{"formula": "LiKI2", "sg": "#194", "xc": "r2SCAN+rVV10", "cell volume per atom [Å^3/atom]": 34.3}
{"formula": "Re2ZrSc4C7", "sg": "#65", "xc": "r2SCAN+rVV10", "cell volume per atom [Å^3/atom]": 12.2}